Pt2Al [Pnma], +0.5% biaxial strain in the (100) plane by r2SCAN -> electronic density of states near the Fermi level (within about 0.4 eV) 0.350 states/eV per atom, E_strain 0.745 meV/atom, half-trace of the in-plane stress tensor (compression negative) 1.697 GPa
cubic Ag2ZnO4 [Fd-3m] by r2SCAN (remark: doubtful: a missing or small moment may come from starting with too little spin, or none) -> electronic density of states near the Fermi level (within about 0.4 eV) 1.032 states/eV per atom
Zr3Bi2Sb [Cmcm] by HSE12s -> electronic density of states near the Fermi level (within about 0.4 eV) 0.485 states/eV per atom
monoclinic ordered TiS0.8Se1.2 [C2/m], C2/m site ordering, fraction of unlike pairs = 53% by rev-vdW-DF2 -> electronic density of states near the Fermi level (within about 0.4 eV) 0.334 states/eV per atom
rhombohedral MgCoNi3O8 [R-3m], -3% equibiaxial strain in (11-20) by HSE06 -> electronic density of states near the Fermi level (within about 0.4 eV) 0.385 states/eV per atom, E_strain 14.49 meV/atom, half-trace of the in-plane stress tensor (compression negative) -8.018 GPa
Ta2WSnS8 [Cm], at 1 GPa by r2SCAN+D3(BJ) -> electronic density of states near the Fermi level (within about 0.4 eV) 0.333 states/eV per atom
monoclinic In5GaN3As3 [Cm] by PBEsol -> electronic density of states near the Fermi level (within about 0.4 eV) 0.148 states/eV per atom
rhombohedral Ti3Nb2V2N7 [R3m], +1.5% equibiaxial strain in (0001) by r2SCAN -> electronic density of states near the Fermi level (within about 0.4 eV) 0.594 states/eV per atom, half-trace of the in-plane stress tensor (compression negative) 6.674 GPa
orthorhombic Nb5B6 [Cmmm], +1% equibiaxial strain in (001) by r2SCAN -> electronic density of states near the Fermi level (within about 0.4 eV) 0.276 states/eV per atom, E_strain 3.756 meV/atom, half-trace of the in-plane stress tensor (compression negative) 5.608 GPa
tetragonal Sc3IrRhPb [I4/mmm], I4/mmm site ordering, fraction of unlike pairs = 80% by PBEsol -> electronic density of states near the Fermi level (within about 0.4 eV) 0.571 states/eV per atom, configurational energy relative to the ordered I4/mmm structure containing 100% unlike pairs 1.722 meV/atom
monoclinic W4GeC [P2/c] by r2SCAN -> electronic density of states near the Fermi level (within about 0.4 eV) 0.477 states/eV per atom
trigonal Co6NiGe4 [P3m1] by vdW-DF2 -> electronic density of states near the Fermi level (within about 0.4 eV) 1.011 states/eV per atom, spin polarization ratio near the Fermi energy -32.17 %, maximum atom-resolved spin moment 1.058 Bohr magnetons